Simulation summary

## VInCd2O6 (C2/m, #12)
HSE results
calculated smallest valence-to-conduction band gap at the same k-point: 2.618 eV

## Fe2TiHfH2 (Amm2, #38), (001) plane strained biaxially by -1.6%
GGA-PBE results
mean density of states in a window of roughly ±0.2 eV centred on E_F: 0.744 states/eV per atom
spin polarization around the Fermi energy: -15.40 %
ΔE vs. the undeformed cell: 5.398 meV/atom
mean in-plane stress σ_∥ (positive = tensile): -5.308 GPa

## NiCo8Ru (P3m1, #156)
PET-OMat-S (machine-learned potential) results
V/N: 11 A^3/atom

## WFe3O6 (P-1, #2)
PBE+U results
highest spin moment of any atom: 3.740 μB

## aluminum niobate (AlNbO4) (P-4m2, #115)
PET-OMAD-S (machine-learned potential) results
V/N: 10 A^3/atom

## SrCaSn2O6 (P4/mmm)
GGA-PBE results
density: 5.619 g/cm^3
mean nearest-neighbor separation: 2.206 Å
lattice parameter a: 4.085 Å
unit-cell edge length c: 8.168 Å
mean Sn-site bond distance (CN = 6): 2.042 Å

## TaSi (Cmmm, #65)
r²SCAN results
remark: without LO-TO splitting
highest-frequency Γ mode without LO–TO splitting: 400 cm⁻¹

## nickel niobate (NiNb2O6) (P-1, #2)
HSE results
total magnetic moment per atom: 0.2 μB per atom

## wurtzite aluminum arsenide (P63mc, #186)
GFN1-xTB (tight binding) results
frequency of the lowest Γ-point optical mode (negative values denote imaginary frequencies): 38.26 cm⁻¹

## In3Ga2AlN6 (Cm), at 4 GPa
GGA-PBE results
lattice parameter a: 12.33 Å
lattice parameter b: 3.339 Å
unit-cell edge length c: 8.015 Å
density: 6.202 g/cm^3
mean nearest-neighbor separation: 1.999 Å
min. Al–1NN distance: 1.895 Å

## NiCo6Fe7 (P2/m, #10), (001) plane strained biaxially by -0.5%
PET-OMat-S (machine-learned potential) results
V/N: 11 A^3/atom

## AuHO2, 2D sheet
HSEsol results
calculated smallest valence-to-conduction band gap at the same k-point: 3.474 eV

## rock-salt InN (Fm-3m), -0.75% biaxial strain in the (001) plane
GFN1-xTB (tight binding) results
frequency of the lowest Γ-point optical mode (negative values denote imaginary frequencies): 245.7 cm⁻¹

## Ag2TaNbO6 (R-3)
DFT-LDA results
remark: doubtful: it includes the strain energy of another functional's geometry
E_f: -2.2 eV/atom

## In3N2As (Imm2, #44), (001) plane strained biaxially by +2%
SevenNet-l3i5 (machine-learned potential) results
V/N: 20 A^3/atom

## AuGaO2 (P3m1), on the lattice of AuAlO2
PBE+D3(BJ) results
mean Fermi velocity ⟨v_F⟩: 1.297 10⁵ m/s

## GeSi9 (Cm, #8)
HSE06@PBE results
calculated bandgap: 1.1 eV

## In3Ag7 (P3m1, #156), uniaxially strained by +1.6% along [0001], zero transverse strain
GGA-PBE results
remark: doubtful: the k-mesh, or the interpolation on it, may be too coarse
mean nearest-neighbor separation: 2.977 Å
min. In–1NN distance: 3.053 Å
longest In bond length in the first coordination shell: 3.845 Å

## Al3B5N8 (P3m1, #156)
PBE+D3(BJ) results
V/N: 10 A^3/atom

## Tl2Cs2I3Cl3 (R3m, #160), (0001) plane strained biaxially by +1%
GGA-PBEsol results
strain component in the direction normal to (0001): -1.243 %

## As2O2BrI (P4mm)
B3LYP results
calculated bandgap: 1.4 eV

## MnRhNiSn (F-43m), +3% biaxial strain in the (111) plane, other dimensions held
revPBE results
total magnetic moment per atom: 1.1 μB per atom
measured: unstrained MnRhNiSn (L2_1 Heusler, Fm-3m): saturation moment per atom = 1.01 μB

## Ga2AlIn3P6 (P31m, #157), (0001) plane strained biaxially by -2%
GGA-PBEsol results
reciprocal of the direction-averaged inverse hole effective mass: 0.253 mₑ
ΔE vs. the undeformed cell: 9.267 meV/atom
mean in-plane stress σ_∥ (positive = tensile): -3.371 GPa

## ZnCu2SiO4 (P-3m1, #164)
r²SCAN results
remark: doubtful: it includes the strain energy of another functional's geometry
E_f: -1.1 eV/atom